Holes in InAsS3 (Cmc21) was studied in HSE06 with spin–orbit coupling, where its S (600 K, doping 1e+18 cm⁻³) equals 664 μV K⁻¹, its S (600 K, doping 1e+19 cm⁻³) equals 466 μV K⁻¹, its S (600 K, doping 1e+20 cm⁻³) equals 272 μV K⁻¹ and its S (600 K, doping 1e+21 cm⁻³) equals 103 μV K⁻¹.

Within HSE06 with spin–orbit coupling, free carriers (electrons) in PbHfS$_{3}$ (Pnma) is found to have a S (600 K, doping 1e+18 cm⁻³) of -630 μV K⁻¹, a S (600 K, doping 1e+19 cm⁻³) of -432 μV K⁻¹, a S (600 K, doping 1e+20 cm⁻³) of -238 μV K⁻¹ and a S (600 K, doping 1e+21 cm⁻³) of -87 μV K⁻¹.

Electrons in KBiO2 (C2/c) was studied in HSE06 with spin–orbit coupling, where its S (600 K, doping 1e+18 cm⁻³) equals -538 μV K⁻¹, its S (600 K, doping 1e+19 cm⁻³) equals -341 μV K⁻¹, its S (600 K, doping 1e+20 cm⁻³) equals -156 μV K⁻¹ and its S (600 K, doping 1e+21 cm⁻³) equals -44 μV K⁻¹.

Within r²SCAN with spin–orbit coupling, electrons in RbLaF4 (Pnma) (remark: The electrons are so heavy that they may hop rather than move in bands, which the calculation assumes) is found to have a S (600 K, doping 1e+18 cm⁻³) of -908 μV K⁻¹, a S (600 K, doping 1e+19 cm⁻³) of -709 μV K⁻¹, a S (600 K, doping 1e+20 cm⁻³) of -511 μV K⁻¹ and a S (600 K, doping 1e+21 cm⁻³) of -312 μV K⁻¹.

Free carriers (electrons) in MgGa$_{2}$TiO$_{6}$ (R3) was studied in HSE06 with spin–orbit coupling, where its S (600 K, doping 1e+18 cm⁻³) equals -848 μV K⁻¹, its S (600 K, doping 1e+19 cm⁻³) equals -649 μV K⁻¹, its S (600 K, doping 1e+20 cm⁻³) equals -451 μV K⁻¹ and its S (600 K, doping 1e+21 cm⁻³) equals -253 μV K⁻¹.

Free carriers (electrons) in chalcopyrite zinc silicon phosphide (I$\bar{4}$2d) was studied in HSE06 with spin–orbit coupling, where its S (600 K, doping 1e+18 cm⁻³) equals -562 μV K⁻¹, its S (600 K, doping 1e+19 cm⁻³) equals -368 μV K⁻¹, its S (600 K, doping 1e+20 cm⁻³) equals -194 μV K⁻¹ and its S (600 K, doping 1e+21 cm⁻³) equals -67 μV K⁻¹.

Within r²SCAN with spin–orbit coupling, holes in Mg$_{4}$ZrN$_{4}$ (P$\bar{1}$) is found to have a S (600 K, doping 1e+18 cm⁻³) of 752 μV K⁻¹, a S (600 K, doping 1e+19 cm⁻³) of 553 μV K⁻¹, a S (600 K, doping 1e+20 cm⁻³) of 356 μV K⁻¹ and a S (600 K, doping 1e+21 cm⁻³) of 163 μV K⁻¹.

Within r²SCAN with spin–orbit coupling, holes in Pt$_{2}$CuIn (P4/mmm) (remark: The undoped crystal's own electrons and holes change the coefficient by 10 μV/K or more up to 10²¹ per cm³ at 300 K, up to 10²¹ at 600 K and up to 10²¹ at 900 K, and the second set's often at heavier doping and lower temperature too. Those values hang on the overlap, and on giving electrons and holes the same relaxation time) is found to have a S (600 K, doping 1e+18 cm⁻³) of 1 μV K⁻¹, a S (600 K, doping 1e+19 cm⁻³) of 1 μV K⁻¹, a S (600 K, doping 1e+20 cm⁻³) of 1 μV K⁻¹ and a S (600 K, doping 1e+21 cm⁻³) of 1 μV K⁻¹.

Free carriers (electrons) in AgNbS$_{3}$ (Cmcm) was studied in r²SCAN with spin–orbit coupling (remark: The undoped crystal's own electrons and holes change the coefficient by 10 μV/K or more up to 10²⁰ per cm³ at 300 K, up to 10²⁰ at 600 K and up to 10²⁰ at 900 K, and the second set's often at heavier doping and lower temperature too. Those values, of which some even have their sign reversed, hang on the overlap, and on giving electrons and holes the same relaxation time. r2SCAN can close a real gap. HSE06 gives these bands a gap of 0.29 eV), where its S (600 K, doping 1e+18 cm⁻³) equals 21 μV K⁻¹, its S (600 K, doping 1e+19 cm⁻³) equals 12 μV K⁻¹, its S (600 K, doping 1e+20 cm⁻³) equals -67 μV K⁻¹ and its S (600 K, doping 1e+21 cm⁻³) equals -59 μV K⁻¹.

Within r²SCAN with spin–orbit coupling, holes in AgCuZnSiTe$_{4}$ (I$\bar{4}$) (remark: The undoped crystal's own electrons and holes change the coefficient by 10 μV/K or more up to 10¹⁹ per cm³ at 600 K and up to 10¹⁹ at 900 K, and the second set's often at heavier doping and lower temperature too. Those values, of which some even have their sign reversed, hang on the gap, and on giving electrons and holes the same relaxation time. r2SCAN usually makes a gap too narrow. HSE06 gives these bands a gap of 0.79 eV) is found to have a S (600 K, doping 1e+18 cm⁻³) of 73 μV K⁻¹, a S (600 K, doping 1e+19 cm⁻³) of 321 μV K⁻¹, a S (600 K, doping 1e+20 cm⁻³) of 176 μV K⁻¹ and a S (600 K, doping 1e+21 cm⁻³) of 78 μV K⁻¹.

Holes in Li$_{7}$TaO$_{6}$ (R3) was studied in r²SCAN with spin–orbit coupling, where its S (600 K, doping 1e+18 cm⁻³) equals 763 μV K⁻¹, its S (600 K, doping 1e+19 cm⁻³) equals 565 μV K⁻¹, its S (600 K, doping 1e+20 cm⁻³) equals 370 μV K⁻¹ and its S (600 K, doping 1e+21 cm⁻³) equals 198 μV K⁻¹.

Within HSE06 with spin–orbit coupling, free carriers (electrons) in AgGaP$_{2}$S$_{6}$ (C2) is found to have a S (600 K, doping 1e+18 cm⁻³) of -468 μV K⁻¹, a S (600 K, doping 1e+19 cm⁻³) of -274 μV K⁻¹, a S (600 K, doping 1e+20 cm⁻³) of -118 μV K⁻¹ and a S (600 K, doping 1e+21 cm⁻³) of -72 μV K⁻¹.